Compound	Space group	Theory	Density of states N(E) averaged over approximately EF ± 0.2 eV [states/eV per atom]
tetragonal intermetallic V4W5	I4/mmm, No. 139	r2SCAN	0.749